At the rev-vdW-DF2 level, Li4SrSb2 in R-3m (+4.5% shear strain between [1-100] and [0001]) shows a frequency of the lowest Γ-point optical mode (negative values denote imaginary frequencies) of 64.93 cm-1. At the RPA@r²SCAN level, T′-La2PdO4 in I4/mmm shows a formation energy of -2.75 eV per atom. According to PBEsol, Ag1 Pt1 in R3̄m (lattice fixed to that of PtPd) has an average DOS within approximately ±0.2 eV of the Fermi level of 0.373 states/eV per atom and an average Fermi velocity of 8.667 10⁵ m/s. According to HSE06, InAl4N2P3 in R3m has an electron effective mass of 0.17 m_0.